Computed values

compound  symmetry  case  theory  electron affinity χ [eV]
rhombohedral CdZn$_{4}$S$_{2}$Te$_{3}$ (11$\bar{2}$0) surface  R3m, #160  film 6.2 angstroms in thickness  HSE  3.4